Calculated properties

[PBEsol ΔSCF on HSE06 geometries] amorphous Al2O3 capped with amorphous HfO2, O atom (bonded to 1 Al at 1.95 Å and 3 Hf at 2.15 to 2.25 Å; 4.5 Å from the defect's centre; 1.2 Å into the amorphous HfO2 from the interface) at interstitial H (charge -1; 3.5 Å into the amorphous HfO2 from the interface) in a stack (remark: atoms' shifts narrowly missed their lab check; one small model of the interface; includes a wider rearrangement of the stack): O 1s core-electron binding energy shift (ΔCEBE), zeroed at the interior average of the amorphous HfO2 film without the defect = 0.34 eV, initial-state O 1s CLS vs. the mean line of the defect-free a-HfO2 interior = 0.07 eV, O 1s binding energy shift arising from final-state effects, relative to the average line inside the amorphous HfO2 in the absence of the defect = 0.27 eV
[PBEsol] β-Si3N4(0001) (NH2: 6.0 nm⁻², NH: 6.0 nm⁻²), band of the antisymmetric N-H stretch of weakly hydrogen-bonded NH2 bonded to Hf and Si (the higher in wavenumber of 2 such; one mode per cell) at the reacting site before the step N-HfCl(NH2)2* + NH3 → N-Hf(NH2)3* + HCl (earlier: HfCl4 binds at N-H and loses Cl as HCl, then NH3 replaces the grafted group's Cl with NH2, releasing HCl (twice)), 1.5 nm² cell (remark: not checked against measurements; rough, from few k-points): in-plane IR intensity per cell (x + y) = 100 km/mol
[PBEsol] cobalt metal (P63/mmc, no. 194), in tension along [10-10], other stresses relaxed: separation of the neighboring cobalt atoms pulled apart most under tensile loading to 0% strain = 2.457 Å, separation of the neighboring cobalt atoms pulled apart most under tensile loading to 1% strain = 2.473 Å, separation of the neighboring cobalt atoms pulled apart most under tensile loading to 2.5% strain = 2.498 Å, separation of the neighboring cobalt atoms pulled apart most under tensile loading to 5% strain = 2.541 Å, separation of the neighboring cobalt atoms pulled apart most under tensile loading to 7.5% strain = 2.584 Å, separation of the neighboring cobalt atoms pulled apart most under tensile loading to 10% strain = 2.629 Å
[optB86b-vdW on r²SCAN geometries] molybdenum monophosphide (P-6m2, no. 187), Mn hopping between interstitial positions (remark: not checked against measurements): Em along [001] = 1.23 eV, Em (3D) = 2.52 eV, solution energy at the highest saddle point, relative to bulk Mn = 4.97 eV
[r²SCAN ΔSCF on r²SCAN+rVV10 geometries] a-SiO2 (4.1 OH/nm²), Cl atom (in a molecule with no bond to the surface; bonded to Si; one of 2 alike) of intact adsorbed SiMe2Cl2, coverage 0.69 per nm² (remark: its lab check passed, but had no case like this; one small patch, and a learned potential made the glass; the surface is metastable, as it has a lower form): BE(Cl 2p3/2) relative to E_vac of the surface prior to adsorption (single-line experimental calibration) = 205.48 eV
[PBEsol on HSE06 geometries] wurtzite zinc(II) oxide (P63mc, no. 186), N-for-O substitution next to an Ag-for-Zn substitution, charge 0, spin 1, about C1 symmetry, nucleus: N with 3 Zn at 1.97 to 2.08 Å and 1 Ag at 2.02 Å, part of the defect and with the most spin (remark: the ground state is unsure): isotropic part of the nitrogen-14 hyperfine tensor = 11.3 MHz, ¹⁴N anisotropic hyperfine constant b (A∥ = a + 2b) = -9.37 MHz, ¹⁴N nuclear quadrupole coupling constant = -3.24 MHz, integrated spin magnetization in the atom's Voronoi volume = 0.774 electrons
[r2SCAN] Ta self-diffusion along the Σ11 (332)[1-10] symmetric tilt grain boundary in bcc Ta (remark: this method missed its lab check): [1-10] diffusion activation energy, migration plus any defect formation = 2.88 eV, [11-3] diffusion activation energy, migration plus any defect formation = 2.28 eV, activation energy in the easiest direction minus the bulk value = -1.62 eV
[HSE06 on r²SCAN+rVV10 geometries] Pca2₁ HfO2 with Sr on 6.25% and Nb on 12.5% of the cation sites, stress-free, one quasi-random Hf26Nb4Sr2O64 cell, uniform polarization reversal with oxygen crossing the cation planes, through Pbcm (remark: not checked against measurements): barrier height for polarization switching = 176.2 meV per formula unit
[HISS] Zn_Hf near the a-HfO2/a-InGa3Zn2O8 interface, 1.0 Å into the amorphous HfO2 from interface 1, at a site bonded to 5 O (remark: one site in one model; shallow levels aren't counted): lowest-formation-energy charge state with the Fermi level at the valence band edge of amorphous InGa3Zn2O8 = 1 e, q at EF = E_CBM of amorphous InGa3Zn2O8 = -2 e
[DD-RSH-CAM] 3R-molybdenum(IV) sulfide (R3m, no. 160), Cr in an interstitial position (remark: a lower state may be missing; a less sure level; may be too deep; less sure for a partly filled d or f shell; this method missed its lab check): (0/+) defect level below the bottom of the conduction band = 0.09 eV
[r²SCAN on r²SCAN+rVV10 geometries] substrate-free HfO2 film 6 cation layers thick, cut parallel to the (010) plane of the antipolar Pbca crystal, indexed on a 10.0 × 5.2 × 5.0 Å cell, with 2 × (O replaced by 2 F) on each face per 50 Å² cell (remark: not checked against measurements): specific surface energy (mean of both faces, relative to the crystal and free HF and H2O at 0 K) = -0.05 J/m², ΔE vs. bulk m-phase (P21/c) and free HF and H2O at 0 K = 31.1 meV per cation, energy of the parent bulk crystal relative to the bulk monoclinic (P21/c) phase = 44.1 meV per cation, absolute difference in E_vac between the top and bottom surfaces = 0.00 eV
[HSE06 (partly with r²SCAN force constants) + T-matrix and Boltzmann transport] zinc-blende Ge0.5Si0.5 (F-43m, no. 216), Rh-for-Ge substitution, ordered model, neutral, 1 unpaired electron (remark: the same calculation in r2SCAN missed its lab check; leaves out scattering by the defect's spin or reorientation; rough, as its electronic state depends on the k-points; the real, disordered material conducts heat much less well): κL at room temperature with 1 × 10¹⁷ defects/cm³ = 129 W/(m K), phonon thermal conductivity at room temperature and a defect density of 1 × 10¹⁸ cm⁻³ = 115 W/(m K), κ_lat(300 K) at a defect concentration of 1×10¹⁹ cm⁻³ = 77.8 W/(m K), kph (300 K, defect conc. 1e20 cm⁻³) = 29.8 W/(m K), lattice part of the thermal conductivity at room temperature with 1 × 10²¹ defects per cm³ = 7.19 W/(m K)
[LDA + Kubo-Greenwood on PBEsol geometries] cobalt monoaluminide (Pm-3m, no. 221), disorder due to antisite defects, long-range order parameter 0.00, where 1 is ordered and 0 random, begun with parallel moments, atoms at rest, averaged over directions, two spin channels in parallel (remark: not checked against measurements; spin mixing could raise it; the lattice partly rebuilt itself on relaxing; a cell changed shape, which a film might not allow): ρ0 = 152 uOhm cm
[LC-ωPBE] trivalent Si center back-bonded to two Si atoms and one O atom near the Si(001)/HfO2 interface, 0.4 Å into the Si from interface 1, the upper (001) face of Si against HfO2, total charge 0, reaction: Si• + H2 → Si-H + H (remark: one path at one site in one model; an end point may not be fully relaxed; the same calculation in HSE06 missed its lab check): E(separated products) − E(separated reactants) = 0.81 eV
[HSE06] V_O carrying 2 extra H atoms near the Al2O3/GaN(0001) heterointerface, 1.1 Å into the amorphous Al2O3 from interface 1, the Ga face, (0001), of GaN against Al2O3 (remark: one site in one model): net spin moment, q = +2 = 0.00 μ_B
[r²SCAN on r²SCAN+rVV10 geometries] Si40O40N18C10H14 model of amorphous SiOCN with 11 at.% hydrogen, reaction Si-C + HBr → Si-Br + H-C of one molecule with one Si-C bond, lowest found in a search over such bonds (remark: barely checked against measurements; the glass is a bond-switching model; probably about 0.2 eV too low, to judge by coupled cluster on molecules): ΔE‡ (relative to the separated gas molecule and glass) = 0.81 eV
[DD-PBE0 on HSE06 geometries] 3C-SiC (F-43m), Rh on Si's site, 3C polytype, charge -1, spin 1, about Cs symmetry, nucleus: Rh with 4 C at 2.02 Å, part of the defect and with the most spin (remark: transition-metal guests' couplings missed their lab check; the ground state is unsure; the orbital term is left out, and may be large): Fermi contact hyperfine coupling of ¹⁰³Rh = 10.6 MHz, anisotropic ¹⁰³Rh hyperfine constant b (A∥ = a + 2b) = 2.11 MHz
[r2SCAN] non-crystalline In2O3, O vacancy (charge +2) (remark: not checked against measurements; a learned potential made the glass; without the cell's charged background, about 0.2 eV higher per unit of positive charge; with the core hole its sign may differ; some sites aren't minima in HSE06; some sites include a lasting rearrangement of the glass): initial-state O 1s binding energy shift (averaged over O atoms within 4 Å of the defect, relative to the same atoms in the defect-free structure, mean of 29 sites) = 0.18 eV, initial-state O 1s binding energy shift (averaged over O atoms within 4 Å of the defect, relative to the same atoms in the defect-free structure, minimum of 29 sites) = -0.02 eV, initial-state ΔEB(O 1s) (mean for the defect's O neighbors within 4 Å, referenced to the same atoms in the defect-free cell, highest of 29 sites) = 0.37 eV
[LAK on r²SCAN geometries] amorphous In-Zn oxide (In:Zn = 1:2), O atom (bonded to 2 In and 2 Zn; 2.96 Å from the defect) at an O vacancy holding two H (charge +2; as one H on metal and a hydroxyl; the missing O was bonded to 2 In and 2 Zn; nearest metals In at 2.1 Å, Zn at 2.1 Å, Zn at 2.4 Å, In at 2.8 Å and Zn at 3.0 Å) (remark: such values missed their lab check; a learned potential made the glass): C_Q (e²qQ/h) of ¹⁷O = 0.75 MHz
[PBEsol ΔSCF on r²SCAN+rVV10 geometries] hydroxylated m-ZrO2(-111) at a bridging OH coverage of 4.5 nm⁻², C atom (in C12H29N3Ta; bonded to N and 3 C) of the adsorbed product of the step O-H* + Ta(NtBu)(NEt2)3 → O-Ta(NtBu)(NEt2)2* + HNEt2, coverage 0.75 per nm² (remark: its lab check passed, but had no case like this; the product may have lower forms): BE(C 1s) relative to E_vac of the surface prior to adsorption (single-line experimental calibration) = 290.38 eV
[optB88-vdW//rev-vdW-DF2] decomposition of adsorbed Mo(NH2)(PF3)2 to adsorbed Mo(NH2)(PF3) and PF3 over the Mo/N-terminated (001) surface of β-Mo2N (remark: the same calculation in rev-vdW-DF2 missed its lab check; an earlier saddle may be higher; only an estimate, as no saddle converged): activation energy from the adsorbed reactant = 0.24 eV
[HSE06+D3(BJ)//r²SCAN+rVV10] Pd_4/1T-PtSe2 (monolayer), lowest form found, unreacted with the surface (remark: the same calculation in r2SCAN+rVV10 missed its lab check): −E_form per atom of the adsorbed cluster, relative to isolated adatoms (positive = stable) = 0.25 eV, average binding energy per atom of the supported cluster, free-atom reference (positive = bound) = 2.57 eV
[r²SCAN molecular dynamics] initially clean asymmetric-dimer Ge(100)-p(2×2) with O added to a coverage of 1.6 × 10¹⁴ atoms/cm², recoil ejection of Ge from the surface, kick along the outward normal to the Ge atom, which has 3 Ge-Ge and 2 Ge-O bonds to the surface and lies 0.82 Å below the highest atom, 1.28 nm² cell at 0 K, one trajectory after a recoil of 5.984 eV, the departing fragment being the kicked atoms with any ligands that hung on them, less any that have broken away: Δz_frag at t = 14.63 fs = 0.56 Å, Δz_frag at t = 27.8 fs = 1.00 Å, Δz_frag at t = 45.05 fs = 1.53 Å, Δz_frag at t = 62.99 fs = 2.03 Å, Δz_frag at t = 83.99 fs = 2.54 Å, Δz_frag at t = 110.99 fs = 3.02 Å
[rev-vdW-DF2 on r²SCAN+rVV10 geometries] glassy LaAlO3, reaction Al-O + H2 → Al-H + H-O of one molecule with one Al-O bond, at one 1.78 Å bond picked as typical, with the attacked Al bonded to 4 O, and the leaving O to 2 Al and 1 La at angles of 114° and 122° to the bond (remark: not checked against measurements; a learned potential made the glass; the search is unsure in glasses with a metal): energy of the unreacted molecule adjacent to the bond vs. the isolated molecule and guest-free glass = 0.18 eV
[r²SCAN + Kubo-Greenwood on PBEsol geometries] copper dialuminide (I4/mcm, no. 140), randomly distributed Si_Al substitutional defects, 6.2 per 100 lattice sites, or 9% of the Al sites, atoms at rest, averaged over directions: ρ0 = 8.5 uOhm cm, ρ_res/c (c = defect concentration) = 1.4 μΩ cm per % of sites
[HSE06] S-decorated regular C-C bond near the interface of SiO2 on polar 4H-SiC faces, model 4, 1.1 Å into the 4H-SiC from interface 1, the Si face, (0001), of 4H-SiC against SiO2 (remark: one site in one model; shallow levels aren't counted; the defect moves or rebonds away from this site): stable charge state at the VBM of 4H-SiC = 2 e, stable charge state for EF at the 4H-SiC conduction band minimum = 0.00 e
[optB86b-vdW on r²SCAN geometries] TaC (Fm-3m), Be migration by the vacancy mechanism, on C's site, paired with a vacancy of C (remark: not checked against measurements): impurity–vacancy binding energy (positive if attractive) = 0.06 eV
[PBEsol ΔSCF on r²SCAN+rVV10 geometries] zinc-blende ZnS(110) with as many H2S as top-layer Zn, one in three dissociated to SH and H, Si atom (in Cl5Si2; bonded to 2 Cl and Si, and to S of the surface) of the adsorbed product of the step S-H* + Si2Cl6 → S-Si(SiCl3)Cl2* + HCl (SiCl3 = trichlorosilyl), coverage 0.82 per nm² (remark: not checked against measurements; the surface is metastable, as it has a lower form; the product may have lower forms): Si 2p3/2 XPS chemical shift referenced to the Si atom bonded to Si and 3 Cl in the free Si2Cl6 molecule = -2.22 eV
[harmonic transition-state theory on optB88-vdW//rev-vdW-DF2] the reaction CH3OH* → CH2OH* + H* on Mo(321) precovered with 10.8 F per nm², 1.11 nm² cell (remark: the same calculation in rev-vdW-DF2 missed its lab check on clean surfaces' barriers): log10 of the forward rate constant in s⁻¹ at 200 °C = 1.7, log10 of the forward rate constant in s⁻¹ at 300 °C = 3.6, log10 of the forward rate constant in s⁻¹ at 400 °C = 5.0, log10 of the site-normalized backward rate constant in s⁻¹ at unit coverages, 300 °C = 8.8, log10(sr) at 300 °C, with sr the reactive sticking coefficient without blocking by the layer = -8.0
[HSE06 on r²SCAN+rVV10 geometries] (Na, Ta) co-substituted perovskite CaTiO3 (4 Na on Ca sites and 4 Ta on Ti sites per 8 formula units), one quasi-random cell, stress-free (remark: not checked against measurements; the perovskite cell's tilts and polarity may come from its cation order): excess energy over a mechanical mixture of 0.5 perovskite CaTiO3 and 0.5 perovskite NaTaO3 = 50.9 meV per formula unit
[HSE06//r²SCAN+rVV10] formerly bare Cu2O(111) after exchanging 2.4 O per nm² for Cl at 2 Cl per O, reaction O(surface) + 2 HCl(g) → 2 Cl(surface) + H2O(g), 1.24 nm² cell (remark: not checked against measurements; a rebuilt layer, which a real surface needn't reach; its electronic state is in doubt): coverage-averaged reaction energy, 0 → this coverage = -2.30 eV, incremental reaction energy, averaged from 0.8 per nm² up to this coverage = -2.24 eV
[optB88-vdW//rev-vdW-DF2] reaction CH3OH* → CH3* + OH* on Ru(0001) precovered with 2.9 tmm per nm², 1.02 nm² cell, tmm: trimethylenemethane (remark: not checked against measurements): ΔrE for separately adsorbed species = -0.37 eV